DFT results

ordered InSe0.5S0.5, freestanding sheet / DFT (LDA) / ionization potential (IP): 5.7 eV
ordered GaSe0.5S0.5, freestanding sheet, under an in-plane biaxial strain of +2% / DFT-PBE (remark: doubtful) / ionization potential (IP): 5.8 eV
TiSnS4, sheet, +4.8% biaxial strain in its plane / HSEsol / ionization potential (IP): 7.2 eV
Bi2Te2Se, sheet, -0.8% biaxial strain in its plane / PBE0@PBE (remark: doubtful: the k-points may have missed a band edge, or a crossing of bands) / ionization potential (IP): 5.9 eV
AlInO3, freestanding sheet / hybrid DFT (HSE06) (remark: doubtful) / ionization potential (IP): 9.1 eV
InBiSe2Te, freestanding sheet / DFT-PBE (remark: doubtful) / ionization potential (IP): 5.8 eV
ordered In0.5Ga0.5Te, freestanding sheet / DFT-PBEsol (remark: doubtful) / ionization potential (IP): 5.4 eV
InSe, freestanding sheet, under an in-plane biaxial strain of +1% / DFT-PBE / ionization potential (IP): 5.9 eV